## ordered In0.25Ga0.25Al0.5N in I-4, +3% equibiaxial strain in (001)
CHGNet 0.3.0 (machine-learned potential) results
remark: without LO-TO splitting
ω_max(Γ): 586 1/cm

## MgPd5Te in P4/mmm
DFT-PBEsol results
density of electronic states g(E) within roughly 0.2 eV on either side of the Fermi level: 0.251 states/eV per atom
Hill-averaged shear modulus GH: 54.87 GPa
Hill-averaged Young's modulus: 146.3 GPa
elastic stiffness c11: 196.3 GPa
elastic stiffness c12: 109.1 GPa
elastic stiffness c13: 128.1 GPa